DFT results

* TiIr (space group Pm-3m): PBEsol+DMFT largest long-lived d-shell local moment in the paramagnetic state 0.191 μ_B, largest instantaneous d-shell magnetic moment 1.585 μ_B, m*/m_band 1.113
* Fe2Pt3Mn2 (space group C2/m): PBEsol+DMFT (remark: not the ground state) largest long-lived d-shell local moment in the paramagnetic state 3.678 μ_B, largest instantaneous d-shell magnetic moment 3.823 μ_B
* Fe3Sn2 (space group R-3m), +3% biaxial strain in the (0001) plane, other dimensions held: PBEsol+DMFT largest long-lived d-shell local moment in the paramagnetic state 1.618 μ_B, largest instantaneous d-shell magnetic moment 2.243 μ_B, m*/m_band 3.973
* SrCoCuGe2 (space group I-4m2), in the SrPdCuGe2 lattice: PBEsol+DMFT largest long-lived d-shell local moment in the paramagnetic state 0.737 μ_B, largest instantaneous d-shell magnetic moment 1.540 μ_B, m*/m_band 1.893
* Ta3Ni4 (space group I4/mmm), +2% strain along the [100] axis, no transverse cell relaxation: PBEsol+DMFT largest long-lived d-shell local moment in the paramagnetic state 0.046 μ_B, largest instantaneous d-shell magnetic moment 1.045 μ_B, m*/m_band 1.139
* SrPd2GaP (space group I4mm): PBEsol+DMFT largest long-lived d-shell local moment in the paramagnetic state 0.022 μ_B, largest instantaneous d-shell magnetic moment 0.693 μ_B, m*/m_band 1.016
* Ti5Ir7 (space group P-3m1): PBEsol+DMFT largest long-lived d-shell local moment in the paramagnetic state 0.289 μ_B, largest instantaneous d-shell magnetic moment 1.639 μ_B, m*/m_band 1.176
* TaCo6Cu (space group P4/mmm), +2% uniaxial strain along [001]: PBEsol+DMFT largest long-lived d-shell local moment in the paramagnetic state 0.900 μ_B, largest instantaneous d-shell magnetic moment 1.627 μ_B, m*/m_band 2.070
* ZnRh7 (space group Fm-3m): PBEsol+DMFT largest long-lived d-shell local moment in the paramagnetic state 0.120 μ_B, largest instantaneous d-shell magnetic moment 1.329 μ_B, m*/m_band 1.225
* NbGeAs (space group P4/nmm): PBEsol+DMFT largest long-lived d-shell local moment in the paramagnetic state 0.049 μ_B, largest instantaneous d-shell magnetic moment 1.709 μ_B, m*/m_band 1.065
* Lu2IrCo (space group P4/mmm): PBEsol+DMFT largest long-lived d-shell local moment in the paramagnetic state 0.445 μ_B, largest instantaneous d-shell magnetic moment 1.484 μ_B, m*/m_band 1.763
* Ta5Nb (space group P-3m1): PBEsol+DMFT largest long-lived d-shell local moment in the paramagnetic state 0.145 μ_B, largest instantaneous d-shell magnetic moment 1.732 μ_B, m*/m_band 1.020